Computed values

Task: estimate the DFT (PBEsol) result for D022 NbAl3 (remark: doubtful).
Answer: bulk resistivity at room temperature 21.2 uOhm cm